Calculated properties

We ran rev-vdW-DF2//r²SCAN+rVV10 on the reaction OH* + APTES → C9H22NO3Si* + H2O (APTES = (3-aminopropyl)triethoxysilane) on a-SiO2 with an OH site density of 4.1 sites/nm² (1.45 nm² cell) (remark: not checked against measurements; one patch of a glass that a learned potential made; the slab has a lower form) and found that its reaction energy (from the separated reactants to the adsorbed products) is -1.05 eV, its reaction energy (from the separated reactants to the separated products) is -0.15 eV and its desorption energy of the gaseous product is 0.90 eV. When Mg substituting for Ga in ZnInGaO4 (R3m, rhombohedral) is calculated with DD-RSH-CAM (remark: a lower state may be missing; the host's gap may be too wide; this method missed its lab check), the transition level above valence band (0/-1) is 1.92 eV and the transition level below conduction band (0/-1) is 2.54 eV.